Simulation summary

Formula & Space group & Method & Average volume per atom [A^3/atom] \\
\hline
CaTi$_{2}$Pd$_{9}$ & P4/mmm, no. 123 & DFT (r2SCAN) & 15.5 \\
TlIn$_{2}$GaF$_{6}$ & R$\bar{3}$, no. 148 & DFT (r2SCAN) & 17.8 \\